Simulation summary

1. TaVS5 [P2/m]: r2SCAN (remark: doubtful: it includes the strain energy of another functional's geometry) formation energy from the elements -0.7 eV atom⁻¹
2. TaW₂Mo [Pmmm]: r2SCAN (remark: doubtful: it includes the strain energy of another functional's geometry) formation energy from the elements -0.1 eV atom⁻¹
3. SnSi₇ [P4̄3m], +1% biaxial strain in the (001) plane, other dimensions held: PBE0 theoretical lowest direct band-gap energy E_dir 1.531 eV
4. SrFe₂ZrO₆ [P4/mmm]: r2SCAN (remark: doubtful: it includes the strain energy of another functional's geometry) formation energy from the elements -2.2 eV atom⁻¹
5. CdScGaC₂ [P4̄m2]: LDA V/N 15 Å^3/atom
6. MnFeNi₂ [Pmmm], -3.6% uniaxial strain along [001]: PBEsol net magnetic moment μ 1.7 μ_B/atom
7. ZnCd₂F₂Br₄ [Pmmm]: r2SCAN CBM effective mass 0.30 mₑ
8. In₂Al₂PAs₃ [R3m]: LDA formation energy from the elements -0.3 eV atom⁻¹
9. SiGe [P3̄m1]: PBEsol elastic stiffness coefficient c44 43.03 GPa
10. Co₂FeSi [Fm3̄m]: MACE-MPA-0 (machine-learned potential) V/N 11 Å^3/atom
11. Mn2CoPd [P4/mmm]: SevenNet-l3i5 (machine-learned potential) compression modulus 163 GPa
12. Na2CoSnO4 [Pc]: r2SCAN net magnetic moment μ 0.4 μ_B/atom
13. Ti₂RuIrO₈ [Cmm2]: LDA density of electronic states g(E) within roughly 0.4 eV on either side of the Fermi level 0.464 states/eV per atom, highest spin moment of any atom 0.003 Bohr magnetons
14. diamond-cubic Ge [Fd-3m]: PBEsol (remark: without LO-TO splitting) highest phonon wavenumber at q = 0 (without LO–TO splitting) 285 cm^-1; vs measured: highest zone-centre phonon 300.7 cm⁻¹ (diamond, single crystal, 298 K, Raman scattering)
15. Ge₃Si₃N₈ [P6̄], +1.5% uniaxial strain along [1-100]: PBEsol c lattice constant 3.001 Å, mass density 4.245 g/cm³, ⟨dNN⟩ 1.775 Å, shortest bond length from Ge to its first coordination sphere 1.833 Å, longest Ge–X distance (X = first-shell neighbor) 1.874 Å, average transverse strain -0.432 %
16. Mn₄C₂AsCl [P6̄m2]: PBEsol formation energy from the elements -0.1 eV atom⁻¹
17. Hf₅VC₄ [P3̄m1]: PBEsol V/N 14 Å^3/atom
18. Si₂CGe [P3m1]: PBE density of electronic states g(E) within roughly 0.4 eV on either side of the Fermi level 0.224 states/eV per atom
19. niobium-tin (Nb₃Sn) [Pm3̄m]: PW91 (remark: doubtful) ⟨vF⟩ 2.940 10⁵ m/s
20. Zr₃C₂ [P6₃/mmc]: r2SCAN mass density 6.225 g/cm³, ⟨dNN⟩ 2.275 Å, unit-cell edge length a 3.325 Å, c lattice constant 16.59 Å, mean distance between the Zr site and its first-shell neighbors 2.317 Å
21. iron (Fe) [Fm3̄m]: TPSS (remark: doubtful: it includes the strain energy of another functional's geometry) energy relative to the body-centred cubic (bcc) structure 332.4 meV atom⁻¹
22. Ca₂ScTaO₆ [P4/mmm]: r²SCAN+D3(BJ) (remark: doubtful) mh* (harmonic average over directions) 0.747 mₑ
23. W2SSe3 [P2/m], +2% biaxial strain in the (001) plane: PBE+D3(BJ) V/N 20 Å^3/atom
24. HfZrGe2O8 [Cmm2]: PBE mh* (harmonic average over directions) 2.014 mₑ